Calculated properties

When the Co_Zr defect in m-zirconium(IV) oxide (-2 charge state, S = 3/2, symmetry close to C1) is calculated with PBEsol on HSE06 geometries, the total spin population on the Co atoms is 2.60 electrons, the total spin population on the O atoms is 0.36 electrons and the total spin population on the Zr atoms is 0.04 electrons.